Calculated properties

Formula & Space group & Method & Remark & Magnetic moment per atom [Bohr magnetons per atom] \\
\hline
In6Bi7AcBa14O42 & R-3 & r2SCANh & - & 0.00 \\
Ta2Te3S & P-3m1 & r2SCAN+rVV10 & the magnetic order is undecided & 0.25 \\
(NH4)2CsAgZn4F12 & Pm & r²SCAN & - & 0.00 \\
LuBiB2O6 & R-3 & r²SCAN & - & 0.00 \\